DFT results

hcp Co in P63/mmc, Hf substituting for Co, 1 in 36 / r2SCAN+rVV10 (remark: doubtful: it includes the strain energy of another functional's geometry) / substitution energy: 0.41 eV
orthorhombic SrCaGaSi in Amm2, Si(Ga)[0] center, 28-atom supercell, referenced to the pure elements / r2SCAN meta-GGA / defect formation enthalpy ΔHf: -0.06 eV
monoclinic CuAgSnS2Se in P21 / PET-OMAD-S (machine-learned potential) / mean atomic volume: 22.5 Å^3/atom
orthorhombic MgP2 in Pna21, Vac(Mg)[0] center, 48-site supercell / RS-DDH / calculated width of the largest electronic gap close to EF: 1.524 eV / calculated HOMO-LUMO gap: 0.416 eV
orthorhombic magnesium tetraboride in Pnma / GW (G₀W₀@r2SCAN) / calculated width of the largest electronic gap close to EF: 0.738 eV / calculated HOMO-LUMO gap: 0.738 eV
In5P2AsSb2 in Imm2, (100) surface, 6.5 Å film / HISS / calculated minimum direct band gap: 1.311 eV
hexagonal TaCrAlC(10-10) surface in P63mc, film 7.7 angstroms in thickness / AM05 / average DOS within approximately ±0.2 eV of the Fermi level: 0.793 states/eV per atom / spin polarisation in the vicinity of the Fermi level: 16.34 % / largest single-site spin moment (m_max): 2.849 μB
hexagonal V3Pd4 in P6/mmm / BEEF-vdW / average DOS within approximately ±0.4 eV of the Fermi level: 0.945 states/eV per atom
monoclinic Sc3Bi2Se in C2/m, Mo(Bi) center (site 2 of 3), 1 out of 12 / DFT (PBEsol) / average DOS within approximately ±0.4 eV of the Fermi level: 0.387 states/eV per atom
rhombohedral TlInBr3 in R3, Ga(Tl) center (site 1 of 2), 1 out of 6 / DFT-LDA (remark: doubtful: it includes the strain energy of another functional's geometry) / substitution energy: 0.62 eV
Cs2ZnSnTe4 in I-42m, (100) surface, 18.0 Å film / HSE06 hybrid DFT / CBM depth below vacuum: 3.76 eV
tetragonal HfZr2Cu in P4/mmm / optB88-vdW / average DOS within approximately ±0.2 eV of the Fermi level: 0.803 states/eV per atom / mean Fermi velocity ⟨vF⟩: 2.905 10⁵ m/s
tetragonal magnesium germanium nitride(110) surface in I-42d, film 6.6 angstroms in thickness / r2SCAN meta-GGA / CBM depth below vacuum: 3.33 eV
tetragonal Rh2InSn in I4/mmm / r2SCAN meta-GGA / mean atomic volume: 16.7 Å^3/atom
rhombohedral BaRhPt2Ga4 in R-3m, Cu(Rh) center, 1 out of 4 / HSE06 hybrid DFT / substitution energy: 1.17 eV
monoclinic BaSiP2O8 in C2/m, Ge(Si) center, 1 out of 4 / r2SCAN+rVV10 (remark: doubtful: it includes the strain energy of another functional's geometry) / substitution energy: 3.31 eV
WMoS2Se2 in P-6m2, neutral Mo-on-W antisite (next to 6 S), 36-atom cell / HSE06+D3 / average outward displacement of the defect's nearest neighbors: 0.001 angstrom / max. displacement of host atoms: 0.006 angstrom
SrCa11 in P4/mmm, Y substituting for Ca (site 3 of 5), 1 in 22 / r2SCAN meta-GGA / average DOS within approximately ±0.4 eV of the Fermi level: 1.123 states/eV per atom
tetragonal Ta8Pd in I4/mmm / DFT (PBEsol) / average DOS within approximately ±0.4 eV of the Fermi level: 0.846 states/eV per atom
monoclinic In5P3Sb2(100) surface in C2, film 19.4 angstroms in thickness / DFT-LDA / calculated E_gap: 0.65 eV
orthorhombic Hf2TaMoSi2 in Pmn21 / r2SCAN meta-GGA / average DOS within approximately ±0.4 eV of the Fermi level: 0.265 states/eV per atom
tetragonal NbRu3(100) surface in I4/mmm, film 5.8 angstroms in thickness / HSE03 / calculated E_gap: 0.00 eV [measured: bulk NbRu3 (phase not stated): band gap = 0 eV (a metal, no gap)]
orthorhombic KNaPdS2 in Cmc21 / PET-OMat-S (machine-learned potential) / wavenumber of the lowest-lying optical phonon at the Brillouin zone centre (negative if imaginary): 48.28 1/cm
RhAsS in P213, (110) surface, 4.1 Å film / DFT-LDA (remark: doubtful: it includes the strain energy of another functional's geometry) / surface energy σ: 1.75 J/m2
rhombohedral Fe2Ni5 in R-3m / EAM (force field) / VRH shear modulus G: 65.59 GPa / Young's modulus E in the Hill approximation: 172.9 GPa / single-crystal elastic constant C11: 287.8 GPa / single-crystal elastic constant C12: 110.8 GPa / single-crystal elastic constant C13: 79.68 GPa / single-crystal elastic constant C33: 311.2 GPa
HfZrMo, (100) film, about 8 Å thick / vdW-DF3-opt2 / average DOS within approximately ±0.2 eV of the Fermi level: 1.371 states/eV per atom
tetragonal Sc5Al3N8 in P4mm / HSE06 hybrid DFT / calculated width of the largest electronic gap close to EF: 1.273 eV / calculated HOMO-LUMO gap: 1.273 eV
triclinic CuPbF6 in P-1, Au(Cu) center, 1 out of 4 / MS0 (remark: doubtful: it includes the strain energy of another functional's geometry) / substitution energy: 3.44 eV
Sr2Au4ZnAl3 in P-4m2, Ag substituting for Au (site 2 of 3), 25% Ag / MGGAC / average DOS within approximately ±0.4 eV of the Fermi level: 0.482 states/eV per atom
monoclinic HfZrS4 in C2/m, two-dimensional structure, 2L / r2SCAN+rVV10 / calculated E_gap: 1.47 eV
Cu2CdSiS4 in Pmn21, Fe substituting for Cu, 1 in 8 / r2SCAN meta-GGA / unit cell dimension a: 7.615 angstrom / lattice parameter b: 6.456 angstrom / c-axis lattice parameter: 6.240 angstrom / average nearest-neighbor distance at the 4-coordinate dopant site: 2.315 angstrom / atomic volume change ΔΩ/Ω0: 0.315 %
trigonal MgLaAu2Zn2(11-20) surface in P-3m1, film 8.9 angstroms in thickness / DFT (PBEsol) / average DOS within approximately ±0.2 eV of the Fermi level: 0.570 states/eV per atom